First-principles data

K2FeIO6 [R-3m] | r2SCAN+U | ΔH<sub>f</sub> -1.25 eV atom⁻¹